interface of In$_{0.0625}$Al$_{0.8125}$Ga$_{0.125}$N with AlN, strained to AlN (0001)
functional: HSE06 + SOC
remark: this method failed a lab check: barrier for holes
valence band offset (In$_{0.0625}$Al$_{0.8125}$Ga$_{0.125}$N relative to AlN): 0.238 eV

RuAl on GaAs(110)
functional: r²SCAN with HSE06 band edges
remark: this method failed a lab check: a barrier's change between two contacts on one III–V crystal; this method failed a lab check: a barrier's change between two nitrides or other such compounds on Si or Ge
electron injection barrier: 0.91 eV
hole injection barrier: 0.31 eV